DFT results

formula & space group & case & method & remark & calculated band-gap energy [eV] & observed \\
\hline
TiTaNi$_2$Si$_4$ & Pmm2, No. 25 & - & HSE06 hybrid DFT & - & 0.0 & - \\
Pd3Al & I4/mcm & (101) surface, 4.4 Å film & r²SCAN+SOC & - & 0.0 & - \\
Ta4NbAu & Amm2 & - & HSE06 hybrid DFT & - & 0.0 & - \\
Ca3PtAl3Sn2 & - & (10-10) film, about 12 Å thick (on the ordered crystal's own axes), with Li for the outermost Ca & HSE06 hybrid DFT & - & 0.0 & - \\
TaMo3Se2S4Te2 & Cm & - & rVV10 & - & 0.0 & - \\
(11-20) SrCu$_2$Se$_2$ surface & P-3m1, No. 164 & 8.2 Å film & HISS & - & 2.3 & - \\
(001) germanium ditelluride surface & C2/c, No. 15 & 20.1 Å film & HSE12s & - & 0.8 & GeTe2 (phase not stated): optical gap 0.84 eV (film, annealed at 60 °C, partly crystallised, Tauc plot) \\
(010) Ba$_2$CN$_2$I$_2$ surface & C2/m, No. 12 & 7.1 Å film & HSE06 hybrid DFT & - & 4.1 & - \\
LaYCu2Hf4N8 & Amm2 & - & vdW-DF-cx & - & 0.3 & - \\
Sr3CaZn2 & P4/mmm & (110) surface, 8.2 Å film & HSE12s & - & 0.0 & - \\
BaPb$_2$Nb$_2$O$_8$ & R3m, No. 160 & - & sX-LDA & - & 4.6 & - \\
TiNb$_2$Ru$_6$Al$_3$ & Immm, No. 71 & - & HSE06 hybrid DFT & - & 0.0 & - \\
(11-20) Sc$_2$PAs surface & R-3m, No. 166 & 9.4 Å film & HSE06 hybrid DFT & - & 0.0 & - \\
Mg3SSe2 & Cc & - & N12-SX & - & 4.1 & - \\
Co2Ni3Al2 & C2/m & - & HISS & - & 0.0 & - \\
SiSSe & P21/c & sheet, 1 layer & HSE06+D3 & - & 4.0 & - \\
(110) CaPtAl$_4$ surface & Cmcm, No. 63 & 4.0 Å film & MS0 & - & 0.0 & - \\
V$_4$WRu & - & thin (110)-oriented layer, about 8 Å thick & DFT (PBEsol) & - & 0.0 & - \\
(10-10) Ca$_6$AuSb$_2$ surface & P-62m, No. 189 & 14.2 Å film & HISS & - & 0.0 & - \\
CdTe & Pbca & (010) surface, 4.6 Å film & HISS+SOC & - & 3.1 & bulk CdTe (sphalerite, F-43m): band gap 1.5 eV (at Γ) \\
(11-20) V$_4$AuSiC$_2$ surface & P-6m2, No. 187 & 7.3 Å film & HSE06 hybrid DFT & - & 0.0 & - \\
NaCuBrI & P3m1, No. 156 & - & HSE06 hybrid DFT & - & 2.9 & - \\
HgSb2 & I41/amd & - & DFT (PBEsol) & - & 0.0 & - \\
Sr$_2$LaFeO$_6$ & Fm-3m, No. 225 & - & B1WC & not the ground state & 2.0 & - \\